DFT results

Formula, Symmetry, Case, Theory, Remark, Result, measured
CdPbSrO4, Pmc21, -, r2SCAN meta-GGA, -, volume 14.2 Å³ per atom, -
1L-arsenene/TiS2, -, -, r2SCAN+rVV10, -, unrelaxed work of separation 0.251 J/m²; spacing 3.34 Å; work function of the contact 5.99 eV; change of vacuum level on adding the sheet -0.440 eV, -
Ca2Al2O5(110)/SrO2(001), -, -, r2SCAN+rVV10 with HSE06 band edges, -, valence offset (film less substrate) 0.0529 eV; conduction offset (film less substrate) 0.637 eV, -
Tc2LuSiC, Immm, -, r2SCAN meta-GGA, -, formation energy -0.45 eV per atom, -
GaN–a-AlNbO4 interface, -, -, dielectric-dependent PBE0, a learned potential made the glass, theoretical insulator gap 5.87 eV, -
"Ga0.6875In0.3125As/Al0.5625Ga0.4375As0.5625Sb0.4375 heterostructure, (001) orientation, at the in-plane lattice constant of In0.375Al0.625As", -, -, HSE06+SOC, -, electron barrier from the first layer into the second 0.911 eV; hole barrier from the first layer into the second -0.117 eV; theoretical first layer's gap 0.719 eV; theoretical second layer's gap 1.51 eV, -
SnTi6O, P63/m, partner: Al(111), r2SCAN+rVV10, -, work of adhesion to Al(111) by r2SCAN+rVV10 3.41 J/m², -
Pt(111) on TeO2(101) (paratellurite structure), -, -, r2SCAN+rVV10, this method failed a lab check: a work of adhesion's change between two substrates, work of separation 0.920 J/m²; work of adhesion (at most twice the metal's surface energy) 0.921 J/m²; contact angle 124 degrees, -
P21/m HfTe3(001) on Fm-3m NaCl(100), -, -, r2SCAN+rVV10, this method failed a lab check: work of separation, work of separation 0.257 J/m², -
BeCo2ReTi2, P4/mmm, -, DFT (PBEsol), -, volume 12.1 Å³ per atom, -
F-43m CuCl(110) on Ia-3 Lu2O3(110), -, -, r2SCAN+rVV10, -, work of separation 1.23 J/m²; shortest distance across 1.88 Å; interface dipole 1.97 eV, -
"Fm-3m CsF(100) on F-43m InAs(110), fit 2", -, -, r2SCAN+rVV10, -, work of separation 0.334 J/m²; shortest distance across 2.17 Å; interface dipole -2.35 eV, -
"Ag3Sn(100)/AlN(0001)A, lattice match 2", -, -, r2SCAN+rVV10, -, shortest distance across 2.11 Å, -
"SrO(100)/HfO2(001) [Pbca], lattice match 2", -, -, r2SCAN+rVV10 with HSE06 band edges, -, valence offset (film less substrate) 1.23 eV; conduction offset (film less substrate) -0.00851 eV, -
SrF2(111)/LaOS(110), -, -, r2SCAN+rVV10, -, work of separation 0.480 J/m²; shortest distance across 2.46 Å; interface dipole -0.0472 eV, -
Os–BeTe(110) interface, -, -, r2SCAN meta-GGA, -, interface energy 2.33 J/m², -
"Ga0.25In0.75As/Al0.6875In0.3125As heterostructure, (110) orientation, at the in-plane lattice constant of In0.25Al0.75As", -, -, HSE06+SOC, -, electron barrier from the first layer into the second 0.854 eV; hole barrier from the first layer into the second 0.527 eV; theoretical first layer's gap 0.495 eV; theoretical second layer's gap 1.88 eV, -
CuAlSe2(110)/SiC(110) [F-43m], -, -, r2SCAN+rVV10 with HSE06 band edges, -, valence offset (film less substrate) 0.421 eV; conduction offset (film less substrate) 0.507 eV, -
SiO2, Pn-3m, (310) surface, r2SCAN meta-GGA, -, surface energy 0.94 J/m², SiO2 (phase not stated): mean surface energy = 0.307 J/m² (silica)
Cu2ZnGeS4(110)/Mg2Sn(110), -, -, r2SCAN+rVV10 with HSE06 band edges, -, valence offset (film less substrate) -0.952 eV; conduction offset (film less substrate) 0.668 eV, -
LuPd(100)/LiCl(100), -, -, r2SCAN+rVV10, -, shortest distance across 2.65 Å; interface dipole 1.33 eV, -
Zr(0001)/MgF2(101) stack, -, -, r2SCAN+rVV10 with HSE06 band edges, -, electron barrier 2.60 eV, -
Hf3P(1 4 1) slab, I-4, -, r2SCAN meta-GGA, -, surface energy 2.04 J/m², -
Y3Ga2Te2, P-6m2, -, r2SCAN+rVV10, -, volume 25.7 Å³ per atom, -